Computed values

Mg2Ti2Ir2InAl in P-4m2, +1% biaxial strain in the (001) plane, other dimensions held | LAK | hole effective mass mh* harmonically averaged over directions 0.658 m_e | median optical excitation energy 2.793 eV
Ru2CuAl in P4/mmm | PBEsol | average DOS within approximately ±0.2 eV of the Fermi level 0.831 states/eV per atom | mean Fermi velocity ⟨vF⟩ 3.878 10⁵ m/s | G_VRH 110.4 GPa | polycrystalline Young's modulus (Hill) 286.1 GPa | stiffness matrix element C11 433.1 GPa | stiffness matrix element C12 73.29 GPa
orthorhombic CoSnAl₂ in Cmcm, orthorhombic | HSE06 | theoretical band gap 0.00 eV
monoclinic Pd₂Cu₂Sn in C2/m, monoclinic | r2SCAN | theoretical band gap 0.00 eV